{"compound": "NiAgB2Br8", "space_group": "#164", "method": "vdW-DF-C09", "remark": "doubtful: it includes the strain energy of another functional's geometry", "formation energy [eV/atom]": -0.47}
{"compound": "CaCuBi", "space_group": "P63/mmc", "method": "SOGGA", "formation energy [eV/atom]": -0.47}